{"compound": "NbW3S8", "space_group": "Pmm2", "system": "+2.25% shear strain between [100] and [001]", "method": "LDA", "theoretical E_g [eV]": 0.00}
{"compound": "Sn2GeMgO4", "system": "two-dimensional crystal, -0.8% uniaxial strain along the shortest lattice vector", "method": "HSE06@PBE", "theoretical E_g [eV]": 3.35}